Simulation summary

Task: estimate the PBEsol result for a neutral Zn vacancy in LiZnNbO4 (P4122) (28-atom cell).
Answer: average outward displacement of the defect's nearest neighbors 0.098 angstrom and maximum displacement of a host atom from its unrelaxed position 0.164 angstrom

Task: estimate the PBE result for a neutral Zn vacancy defect in MgO2Zn (R3m, #160) (28-atom cell).
Answer: average outward displacement of the defect's nearest neighbors 0.244 angstrom and maximum displacement of a host atom from its unrelaxed position 0.275 angstrom

Q: What does PBEsol give for a neutral S vacancy defect in Pb3S2Se (Immm, #71) (30-atom cell)?
A: The average outward displacement of the defect's nearest neighbors is -0.033 angstrom and the maximum displacement of a host atom from its unrelaxed position is 0.095 angstrom.

Q: What does rVV10 give for a neutral W-on-Mo antisite (site 1 of 2) in WMo3S8 (P-6m2) (48-atom cell)?
A: The average outward displacement of the defect's nearest neighbors is -0.001 angstrom and the maximum displacement of a host atom from its unrelaxed position is 0.006 angstrom.

Task: estimate the r2SCAN result for a neutral Ag vacancy defect in gamma-CuTi-type AgZr (32-atom cell).
Answer: average outward displacement of the defect's nearest neighbors -0.027 angstrom and maximum displacement of a host atom from its unrelaxed position 0.069 angstrom

Q: What does PBEsol give for a neutral N vacancy defect (next to 2 Hf, 2 Ti and 2 Zr) in HfN4TiZr2 (I4/mmm, #139) (32-atom cell)?
A: The average outward displacement of the defect's nearest neighbors is 0.054 angstrom and the maximum displacement of a host atom from its unrelaxed position is 0.100 angstrom.

Q: What does PBE give for a neutral N vacancy defect (next to 3 Ge) in Ge3N8Zr3 (R3, #146) (28-atom cell)?
A: The average outward displacement of the defect's nearest neighbors is 0.067 angstrom and the maximum displacement of a host atom from its unrelaxed position is 0.122 angstrom.

Task: estimate the PBEsol result for neutral antisite Ti on the P sublattice in Br2PRbTi (P-6m2, #187) (35-atom cell).
Answer: average outward displacement of the defect's nearest neighbors -0.030 angstrom and maximum displacement of a host atom from its unrelaxed position 0.224 angstrom

Task: estimate the PBEsol result for a neutral Rb vacancy defect in BF4Rb (Cmcm, #63) (36-atom cell).
Answer: average outward displacement of the defect's nearest neighbors 0.061 angstrom and maximum displacement of a host atom from its unrelaxed position 0.205 angstrom

Task: estimate the PBE result for a neutral Br vacancy defect in rock-salt BrLi (Fm-3m, #225) (54-atom cell).
Answer: average outward displacement of the defect's nearest neighbors -0.044 angstrom and maximum displacement of a host atom from its unrelaxed position 0.044 angstrom

Q: What does PBE+D3(BJ) give for a neutral S vacancy defect (site 3 of 3) in NbS3SeW (P3m1, #156) (under +2% of biaxial strain in the (0001) plane, 24-atom cell)?
A: The average outward displacement of the defect's nearest neighbors is -0.020 angstrom and the maximum displacement of a host atom from its unrelaxed position is 0.051 angstrom.

Q: What does r2SCAN give for neutral antisite Zr on the Pb sublattice (site 1 of 2) in O9Pb3Ti2Zr (Pmm2, #25) (30-atom cell)?
A: The average outward displacement of the defect's nearest neighbors is -0.104 angstrom and the maximum displacement of a host atom from its unrelaxed position is 0.718 angstrom.

Task: estimate the LDA result for a neutral Ca vacancy defect in fluorite CaF2 (24-atom cell).
Answer: average outward displacement of the defect's nearest neighbors 0.132 angstrom and maximum displacement of a host atom from its unrelaxed position 0.132 angstrom

Q: What does r2SCAN give for a neutral P vacancy defect in Ga4N3P (P-43m, #215) (64-atom cell)?
A: The average outward displacement of the defect's nearest neighbors is -0.186 angstrom and the maximum displacement of a host atom from its unrelaxed position is 0.186 angstrom.

Q: What does PBE+D3(BJ) give for a neutral Se vacancy defect (site 1 of 4) in MoS4Se4W3 (Pm, #6) (24-atom cell)?
A: The average outward displacement of the defect's nearest neighbors is -0.049 angstrom and the maximum displacement of a host atom from its unrelaxed position is 0.083 angstrom.

Q: What does PBE give for neutral antisite Si on the Sn sublattice in Si5Sn (P31m, #157) (36-atom cell)?
A: The average outward displacement of the defect's nearest neighbors is -0.173 angstrom and the maximum displacement of a host atom from its unrelaxed position is 0.188 angstrom.

Task: estimate the PBEsol result for a neutral Zn vacancy defect (site 1 of 6) in S2SeZn3 (Cm, #8) (36-atom cell).
Answer: average outward displacement of the defect's nearest neighbors -0.083 angstrom and maximum displacement of a host atom from its unrelaxed position 0.212 angstrom

Q: What does r²SCAN+D3(BJ) give for neutral antisite Se on the S sublattice in Hf2SSe2Te (Pm, #6) (24-atom cell)?
A: The average outward displacement of the defect's nearest neighbors is 0.022 angstrom and the maximum displacement of a host atom from its unrelaxed position is 0.027 angstrom.

Q: What does PBEsol give for a neutral Nb-on-P antisite in NbP (I41md) (under +1% of biaxial strain in the (001) plane, 36-atom cell)?
A: The average outward displacement of the defect's nearest neighbors is 0.112 angstrom and the maximum displacement of a host atom from its unrelaxed position is 0.210 angstrom.

Q: What does r2SCAN give for a neutral C vacancy defect (site 5 of 5) in C5TiWZr3 (R3m, #160) (30-atom cell)?
A: The average outward displacement of the defect's nearest neighbors is 0.164 angstrom.

Task: estimate the PBEsol result for a neutral Hf vacancy in HfZrO4 (P21/m) (24-atom cell).
Answer: average outward displacement of the defect's nearest neighbors 0.066 angstrom and maximum displacement of a host atom from its unrelaxed position 0.305 angstrom

Q: What does PBE give for a neutral Ga vacancy in chalcopyrite CuGaSe2 (I-42d) (32-atom cell)?
A: The average outward displacement of the defect's nearest neighbors is -0.118 angstrom and the maximum displacement of a host atom from its unrelaxed position is 0.164 angstrom.

Task: estimate the PBE result for a neutral La vacancy defect (site 2 of 5) in La5O9Y (P3m1, #156) (45-atom cell).
Answer: average outward displacement of the defect's nearest neighbors 0.349 angstrom and maximum displacement of a host atom from its unrelaxed position 1.032 angstrom

Q: What does PBEsol give for a neutral Zr vacancy defect (site 1 of 3) in HfN4Zr3 (C2/m, #12) (32-atom cell)?
A: The average outward displacement of the defect's nearest neighbors is 0.080 angstrom and the maximum displacement of a host atom from its unrelaxed position is 0.111 angstrom.

Q: What does r2SCAN give for a neutral P vacancy (site 3 of 3) in GaAlPAs (Pmm2) (24-atom cell) (remark: doubtful: the cells may differ in a second way, such as a distortion that only some of them made, so their differences needn't come from the stated change)?
A: The average outward displacement of the defect's nearest neighbors is -0.108 angstrom and the maximum displacement of a host atom from its unrelaxed position is 0.877 angstrom.

Q: What does PBE give for a neutral O vacancy defect (site 1 of 3) in Ga2O3 (P-1, #2) (30-atom cell)?
A: The average outward displacement of the defect's nearest neighbors is -0.089 angstrom and the maximum displacement of a host atom from its unrelaxed position is 0.247 angstrom.

Q: What does PBEsol give for the neutral vacancy (site 1 of 2) in R8 Si (under -1% of biaxial strain in the (0001) plane, 32-atom cell)?
A: The average outward displacement of the defect's nearest neighbors is -0.406 angstrom and the maximum displacement of a host atom from its unrelaxed position is 1.139 angstrom.

Q: What does PBE give for neutral antisite Se on the Ru sublattice in RuSeTe (Pmn2_1, #31) (24-atom cell)?
A: The average outward displacement of the defect's nearest neighbors is 0.135 angstrom and the maximum displacement of a host atom from its unrelaxed position is 0.356 angstrom.

Task: estimate the PBE result for a neutral Sn vacancy defect in CSi6Sn (R3m, #160) (32-atom cell).
Answer: average outward displacement of the defect's nearest neighbors -0.228 angstrom and maximum displacement of a host atom from its unrelaxed position 0.446 angstrom

Q: What does PBE give for a neutral P vacancy defect in As3Ga4P (P-43m, #215) (32-atom cell)?
A: The average outward displacement of the defect's nearest neighbors is -0.052 angstrom and the maximum displacement of a host atom from its unrelaxed position is 0.459 angstrom.

Q: What does PBE give for a neutral Ge-on-Si antisite (site 3 of 3) in Ge4Si3C (P3m1) (32-atom cell)?
A: The average outward displacement of the defect's nearest neighbors is 0.035 angstrom and the maximum displacement of a host atom from its unrelaxed position is 0.038 angstrom.

Q: What does PBE give for a neutral V vacancy in VNiSi (F-43m) (24-atom cell)?
A: The average outward displacement of the defect's nearest neighbors is 0.068 angstrom and the maximum displacement of a host atom from its unrelaxed position is 0.068 angstrom.